Computed values

Compound & Space group & System & Theory & Remark & Total magnetic moment per atom [μ_B/atom] \\
\hline
NaCrSe2 & R-3m & (11-20) surface, 7.4 Å film & r2SCAN meta-GGA & - & 0.8 \\
Al2CoPtRu2(1 1 0) slab & P4mm & t_film = 4.1 Å & GGA-PBE & - & 0.3 \\
iron & - & (111)-oriented slab, around 12 angstroms thick, outermost iron swapped out for molybdenum & GGA-PBE & doubtful & 1.7 \\
B2 CoFe & Pm-3m & (110) surface, 8.0 Å film & r2SCAN meta-GGA & - & 2.4 \\
B2 MnPd & - & - & LDA (VWN) & not the ground state & 2.2 \\
AsBrCr & P3m1 & 2D slab, thickness of 2 layers & rev-vdW-DF2 & - & 0.7 \\
CoCu2(1 0 0) slab & C2/m & t_film = 6.1 Å & r2SCAN meta-GGA & doubtful: the run may have ended in a false, metastable or unconverged electronic or spin state & 0.6 \\
iron phosphorus trisulfide & C2/m & 2D slab, 1L & GGA-PBE & - & 0.8 \\
BCoNi(0 1 0) slab & Ima2 & t_film = 9.8 Å & GGA-PBEsol & doubtful & 0.2 \\
Cl4Cr3InO4 & Pmm2 & - & rVV10 & - & 0.8 \\
RuCoGeSi & P21 & (100) surface, 4.6 Å film & DFT-LDA & - & 0.0 \\
orthorhombic MnCoSi & Pnma & - & DFT-LDA & - & 1.1 \\
CrN5Ti3Zr & I4mm & - & HSE06 hybrid DFT & - & 0.2 \\
Sb2ScFeO6 & R3m & - & SCAN & not the ground state & 0.5 \\
FeHSe2(0 1 0) slab & Pnnm & t_film = 8.9 Å & DFT-LDA & doubtful & 0.3 \\
GdN3Y2(11-20) slab & P-3m1 & t_film = 5.2 Å & GGA-PBEsol & - & 1.2 \\
nickel & - & (0001)-oriented slab, slab thickness of about 12 Å & DFT-LDA & - & 0.6 \\
CdMnTe2(11-20) slab & P-3m1 & t_film = 8.3 Å & revPBE & - & 1.2 \\
Co2Pd & P-3m1 & - & RPBE & - & 1.3 \\
Al2CoCuRu2(1 0 0) slab & Cmmm & t_film = 4.1 Å & WC & - & 0.5 \\
B2Fe2Y & I4/mmm & - & GGA-PBEsol & - & 0.2 \\
B2 CoTi & Pm-3m & (110) surface, 8.4 Å film & GGA-PBE & doubtful & 0.1 \\
CoFe2 & - & (010)-oriented slab, film thickness ~8 Å, {110}-oriented with respect to the parent cubic axes, Al in place of the outermost Fe & GGA-PBEsol & - & 1.2 \\
CrSe4Ta & Pmn21 & - & DFT-LDA & - & 0.4 \\
full-Heusler AlMn2V(1 1 0) slab & - & t_film = 6.1 Å & GGA-PBEsol & doubtful & 0.8 \\
Br4Co3CrS4 & - & 2D slab & GGA-PBE & - & 0.3 \\
Br2FeI2Ni & - & 2D slab & GGA-PBEsol & - & 1.0 \\
CrNiTe2 & - & (11-20)-oriented slab, around 8 angstroms thick, outermost tellurium swapped out for selenium & GGA-PBEsol & - & 0.7 \\
B20 manganese monosilicide(0 0 1) slab & - & t_film = 6.7 Å & DFT-LDA & - & 0.8 \\
1T-Li2MnO2(0001) slab & - & t_film = 10.5 Å & PBEsol+U & - & 1.0 \\
FeI4Li & C2/m & - & vdW-DF2 & - & 0.7 \\
gadolinium monosulfide & Fm-3m & - & r2SCAN meta-GGA & not the ground state & 3.5 \\